First-principles data

Compound; Symmetry; Case; Theory; Remark; Result
gaseous CHFCl2; -; name: dichlorofluoromethane; r2SCAN-D4//ωB97X-D3(BJ); not checked against measurements; adiabatic electron affinity (anion is a weakly bound complex of fragments) 0.90 eV
free pair of neutral chromium and iron atoms; -; pair potential normalized to the Coulomb repulsion of the bare nuclei, lowest electronic state obtained; scalar-relativistic r2SCAN; not checked against measurements; "ratio of the interatomic potential to the unscreened nuclear Coulomb repulsion at 0.2 Å 0.255; ratio of the interatomic potential to the unscreened nuclear Coulomb repulsion at 0.25 Å 0.193; ratio of the interatomic potential to the unscreened nuclear Coulomb repulsion at 0.3 Å 0.148; ratio of the interatomic potential to the unscreened nuclear Coulomb repulsion at 0.35 Å 0.117; ratio of the interatomic potential to the unscreened nuclear Coulomb repulsion at 0.4 Å 0.0943; ratio of the interatomic potential to the unscreened nuclear Coulomb repulsion at 0.45 Å 0.0769"
Mo(321) with adsorbed Al(CH₃)₃Cl; -; -; rev-vdW-DF2; "this method missed its lab check; some starts fell apart, so it may be short-lived"; formation energy referenced to solid Al and gas-phase CH₄, HCl and H₂ -1.55 eV
La2C3; I-43d; r2SCAN structure; PBEsol; -; average Fermi velocity 1.65 ×10⁵ m/s